Computed values

rev-vdW-DF2//r²SCAN+rVV10 run on WCl5 adsorbed on the clean β-Ga2O3(010) surface, coverage 0.73 per nm², reacted: split into WCl4 (on Ga and O) and Cl (on Ga), 1 W-Cl bond opened (remark: not checked against measurements; the surface is metastable, as it has a lower form; other products may be lower) finished: energy of reactive adsorption from the gas phase, negative for exothermic adsorption = -4.42 eV
r²SCAN+rVV10 run on OSiMe3- and OH-terminated amorphous SiO2 (2.1 and 2.1 per nm², respectively), F atom (bonded to Mo; one of 6 alike) of intact adsorbed MoF6, adsorbed at an areal density of 0.69/nm² (remark: one small patch, and a learned potential made the glass; the surface is metastable, as it has a lower form; at best metastable, as a reacted form is lower) finished: length of the F–Mo bond = 1.85 angstrom, z − z(top heavy atom of the adsorbate-free surface) = -3.7 angstrom